At the HSE06+D3 level, dry ice (carbon dioxide) (remark: doubtful) shows a direction-averaged hole mass m_h (harmonic mean) of 5.045 m0.
According to r2SCAN+D3(BJ), C4O2Se4 in P21/c has a direction-averaged hole mass m_h (harmonic mean) of 3.105 m0.
At the AM05 level, Ag3AsO3 in R3c shows a direction-averaged hole mass m_h (harmonic mean) of 1.060 m0.
According to HSE, SrPbLa2CoTe2O12 in R3 has a direction-averaged hole mass m_h (harmonic mean) of 4.618 m0.